Calculated properties

Within GLLB-SC, Zr3GeO8 (space group No. 121) (remark: doubtful) is found to have a harmonic mean of the directional hole effective masses of 2.436 m_e.

Within rVV10, C6H6AlIO2 (space group No. 2) (under 2 GPa pressure) (remark: doubtful) is found to have a harmonic mean of the directional hole effective masses of 2.390 m_e.

ordered Sc0.6Ga0.4N (space group No. 119) ((001) biaxial strain, ε = -2.4%) was studied in r2SCAN, where its harmonic mean of the directional hole effective masses equals 0.951 m_e, its energy difference ΔE with respect to the unstrained lattice equals 9.606 meV per atom and its average in-plane stress (σ_xx + σ_yy)/2 (tensile > 0) equals -4.921 GPa.

ordered La2S0.5Se2.5 (space group No. 71) was studied in PBEsol (remark: doubtful), where its harmonic mean of the directional hole effective masses equals 0.698 m_e.